An O atom (bonded to 2 In, 1 Ga and 1 Zn; 3.62 Å from the defect) at interstitial H (charge +1; as a hydroxyl; nearest metals In at 2.5 Å, In at 2.6 Å, Ga at 2.6 Å, Zn at 2.7 Å and In at 2.7 Å) in amorphous In-Ga-Zn oxide (In:Ga:Zn = 2:1:3) was studied in DFT (r2SCAN) (remark: such values missed their lab check; a learned potential made the glass), where its ¹⁷O quadrupolar coupling constant C_Q equals 2.30 MHz and its η (EFG) equals 0.50.
An O atom (bonded to 3 Ga; 3.29 Å from the defect) at interstitial H (charge +1; as a hydroxyl; nearest metals Ga at 2.3 Å, Ga at 2.4 Å, Ga at 2.5 Å, Ga at 2.6 Å and Ga at 3.4 Å) in amorphous Ga-Zn oxide (Ga:Zn = 5:1) was studied in HSE06 on r2SCAN geometries (remark: such values missed their lab check; a learned potential made the glass; includes a lasting rearrangement of the glass), where its ¹⁷O quadrupolar coupling constant C_Q equals 6.86 MHz.
Within HSE06 on r2SCAN geometries, an O atom (bonded to 2 In and 2 Zn; 3.24 Å from the defect) at interstitial H (charge +1; as a hydroxyl; nearest metals In at 2.6 Å, In at 2.7 Å, In at 2.7 Å, In at 3.0 Å and In at 3.1 Å) in a-In–Ga–Zn–O with cation ratio In:Ga:Zn = 4:1:1 (remark: such values missed their lab check; a learned potential made the glass) is found to have a ¹⁷O quadrupolar coupling constant C_Q of 2.41 MHz.
Within HSE06 on r2SCAN geometries, an O atom (bonded to 2 In and 1 Ga; 3.74 Å from the defect) at interstitial H (charge -1; as a hydroxyl; nearest metals Ga at 2.3 Å, Ga at 2.5 Å, Ga at 2.5 Å, Ga at 2.6 Å and In at 3.0 Å) in amorphous indium gallium oxide with an atomic In:Ga ratio of 1:2 (remark: such values missed their lab check; a learned potential made the glass; metals trap two of the electrons, and in HSE06 such forms are almost never as stable as charge +1; includes a lasting rearrangement of the glass) is found to have a ¹⁷O quadrupolar coupling constant C_Q of 5.90 MHz.